## GaNi4Sc (space group No. 216), V_Ga^{0}, 24-atom supercell
r2SCAN results
density of states within about 0.4 eV of the Fermi level: 0.752 states/eV per atom

## Hf4GeC2Bi (space group No. 187), V_C^{0}, 32-atom supercell
r2SCAN results
density of states within about 0.4 eV of the Fermi level: 0.449 states/eV per atom

## WNb5C2N4 (space group No. 44), Ta_Nb (site 1 of 3), substitution level 1/10
r2SCAN results
density of states within about 0.4 eV of the Fermi level: 0.311 states/eV per atom

## Fe3VTa2 (space group No. 166), Mn_V, substitution level 1/4
PBEsol results
density of states within about 0.4 eV of the Fermi level: 1.264 states/eV per atom
spin polarisation near the Fermi level: -10.97 %
net spin moment of the cell: 7.332 μB
largest spin moment on one atom: 0.716 μB

## GaMo2C MAX phase (space group No. 194), Zn_Ga, substitution level 1/8
PBEsol results
density of states within about 0.4 eV of the Fermi level: 0.567 states/eV per atom

## BiAuAg2Ca4 (space group No. 166)
LDA results
density of states within about 0.4 eV of the Fermi level: 0.523 states/eV per atom

## Cu3Au2Pt (space group No. 12), Pt_Au^{0} (site 2 of 3), 36-atom supercell
r²SCAN+SOC results
density of states within about 0.4 eV of the Fermi level: 0.318 states/eV per atom

## AuPt3La4Ge8 (space group No. 8)
PBEsol results
remark: doubtful
density of states within about 0.4 eV of the Fermi level: 0.364 states/eV per atom